Calculated properties

| Formula | Case | Method | Remark | ¹⁷O quadrupole coupling C_Q (eQV_zz/h) [MHz] |
|---|---|---|---|---|
| amorphous indium gallium zinc oxide with an atomic ratio of In:Ga:Zn = 2:1:3 | O atom (bonded to 1 In and 3 Zn at 1.92 to 2.18 Å), defect-free, quenched sample 2 | r2SCAN with semicore states | such values missed their lab check; a learned potential made the glass; the sign means little, as η is near 1 | 3.02 |
| non-crystalline InGaZnO$_{4}$ | O atom (bonded to 1 In, 1 Ga and 2 Zn at 1.82 to 2.20 Å), defect-free, quenched sample 7 | LAK on r2SCAN geometries | such values missed their lab check; a learned potential made the glass | 3.02 |